Computed values

When an isolated pair of neutral I and W atoms (lowest electronic state found, spin-unrestricted) is calculated with scalar-relativistic LDA (remark: unlike r2SCAN's), the net number of unpaired spins (0.5 Å apart) is 3, the net number of unpaired spins (1.8 Å apart) is 3 and the net number of unpaired spins (2 Å apart) is 3. When an isolated pair of neutral Mn and Tl atoms (lowest electronic state found, spin-unrestricted) is calculated with scalar-relativistic r2SCAN (remark: spin-contaminated, so the true ground state's may differ), the net number of unpaired spins (0.5 Å apart) is 0.00, the net number of unpaired spins (1 Å apart) is 0.00, the net number of unpaired spins (1.4 Å apart) is 2, the net number of unpaired spins (1.5 Å apart) is 4, the net number of unpaired spins (1.6 Å apart) is 4 and the net number of unpaired spins (1.8 Å apart) is 4. We ran scalar-relativistic r2SCAN on the isolated neutral Rb–Ir diatomic system (unrestricted formalism, lowest electronic state obtained) and found that its net number of unpaired spins (2.4 Å apart) is 2. When an isolated pair of neutral Kr and Sb atoms (lowest electronic state found, spin-unrestricted) is calculated with scalar-relativistic ωB97M-V (remark: unlike r2SCAN's), the net number of unpaired spins (0.4 Å apart) is 1, the net number of unpaired spins (0.5 Å apart) is 3, the net number of unpaired spins (0.6 Å apart) is 3, the net number of unpaired spins (0.7 Å apart) is 1 and the net number of unpaired spins (2.6 Å apart) is 1. We ran scalar-relativistic r2SCAN on the isolated neutral Nb–Tc diatomic system (unrestricted formalism, lowest electronic state obtained) (remark: spin-contaminated, so the true ground state's may differ) and found that its net number of unpaired spins (1.5 Å apart) is 0.00, its net number of unpaired spins (1.6 Å apart) is 0.00 and its net number of unpaired spins (2 Å apart) is 0.00. We ran scalar-relativistic CCSD(T) on the isolated neutral P–Y diatomic system (unrestricted formalism, lowest electronic state obtained) (remark: less sure, as one determinant describes the pair poorly; unlike r2SCAN's) and found that its net number of unpaired spins (1.4 Å apart) is 0.00. When the isolated neutral O–Bi diatomic system (unrestricted formalism, lowest electronic state obtained) is calculated with scalar-relativistic r2SCAN, the net number of unpaired spins (0.5 Å apart) is 3, the net number of unpaired spins (0.6 Å apart) is 3, the net number of unpaired spins (0.7 Å apart) is 1, the net number of unpaired spins (0.8 Å apart) is 1, the net number of unpaired spins (0.9 Å apart) is 3 and the net number of unpaired spins (1 Å apart) is 3. When the isolated neutral Zr–Ba diatomic system (unrestricted formalism, lowest electronic state obtained) is calculated with scalar-relativistic MP2 (remark: less sure, as one determinant describes the pair poorly; unlike r2SCAN's), the net number of unpaired spins (2.4 Å apart) is 2. When the isolated neutral O–V diatomic system (unrestricted formalism, lowest electronic state obtained) is calculated with scalar-relativistic MP2 (remark: unlike r2SCAN's), the net number of unpaired spins (0.6 Å apart) is 1. We ran scalar-relativistic Hartree-Fock on an isolated pair of neutral Be and Cr atoms (lowest electronic state found, spin-unrestricted) (remark: unlike r2SCAN's) and found that its net number of unpaired spins (0.125 Å apart) is 2, its net number of unpaired spins (0.15 Å apart) is 2, its net number of unpaired spins (0.2 Å apart) is 2, its net number of unpaired spins (0.25 Å apart) is 2, its net number of unpaired spins (0.3 Å apart) is 2 and its net number of unpaired spins (0.4 Å apart) is 2. We ran scalar-relativistic r2SCAN on the isolated neutral Ti–Rb diatomic system (unrestricted formalism, lowest electronic state obtained) (remark: spin-contaminated, so the true ground state's may differ) and found that its net number of unpaired spins (0.35 Å apart) is 1. We ran scalar-relativistic Hartree-Fock on the isolated neutral Au–Hg diatomic system (unrestricted formalism, lowest electronic state obtained) (remark: unlike r2SCAN's) and found that its net number of unpaired spins (0.45 Å apart) is 3 and its net number of unpaired spins (1.2 Å apart) is 3.